GFN1-xTB (tight binding) predicts that rhombohedral SnSi<sub>6</sub>C<sub>7</sub> [R3m] (uniaxially strained by -1.5% along [11-20]) (remark: doubtful) has an electron effective mass m* of 0.74 m_0.
PBE+D3(BJ) predicts that trigonal PbSiN<sub>2</sub> [P3m1] (+1% (0001) biaxial strain, out-of-plane dimension fixed) (remark: doubtful) has an electron effective mass m* of 0.60 m_0.
DFT (PBEsol) gives tetragonal BiKGe<sub>2</sub>O<sub>6</sub> [I-42m] (constrained to the KBiHf<sub>2</sub>O<sub>6</sub> lattice) an electron effective mass m* of 4.28 m_0.
DFT (PBE) predicts that tetragonal CdPbCs<sub>2</sub>Br<sub>6</sub> [P4/mmm] has an electron effective mass m* of 0.31 m_0.
DFT (PBEsol) predicts that chalcopyrite MgSiN<sub>2</sub> has an electron effective mass m* of 0.42 m_0.
PBE+D4 gives Sr2SeSO2 [Cc] an electron effective mass m* of 0.73 m_0.
mBJ predicts that In2AlGaO6 [R3] has an electron effective mass m* of 0.31 m_0.
DFT (PBE) gives hexagonal VAlO<sub>4</sub> [P6<sub>3</sub>mc] an electron effective mass m* of 3.01 m_0.
DFT (PBE) predicts that rhombohedral Mg<sub>3</sub>PbSe<sub>2</sub>Te<sub>2</sub> [R3m] has an electron effective mass m* of 0.24 m_0.
DFT (PBE) predicts that tetragonal SnTiSrBaO<sub>6</sub> [I-4] has an electron effective mass m* of 0.52 m_0.
r2SCAN meta-GGA gives tetragonal SnHfO<sub>4</sub> [P4/mmm] an electron effective mass m* of 0.26 m_0.
SCAN predicts that WMoSe2Te2 [P-6m2] has an electron effective mass m* of 0.66 m_0.
BLYP predicts that an isolated sheet of ScSnSbTe<sub>4</sub> has an electron effective mass m* of 0.32 m_0.
DFT (PBE) predicts that orthorhombic TiZrSr<sub>2</sub>O<sub>6</sub> [Amm2] has an electron effective mass m* of 0.70 m_0.
DFT-LDA gives ScZnInO4 [R3m] (+4.5% shear strain between [0001] and [1-100]) an electron effective mass m* of 0.26 m_0.
DFT (PBEsol) predicts that monoclinic ordered Sn<sub>0.5</sub>Si<sub>0.5</sub>O<sub>2</sub> [C2/m] (+2% (100) biaxial strain, out-of-plane dimension fixed) has an electron effective mass m* of 0.55 m_0.